First-principles data

Crystal, Space group, Theory, Remark, Excess enthalpy over a mechanical mixture of P-4m2 Co4Fe3Ni and P-4m2 Co4Ru3Ni [meV per atom]
Co8Fe3Ru3Ni2, Fmm2, DFT-PBEsol, doubtful: the cell and its end members may not have kept one structure, 25.97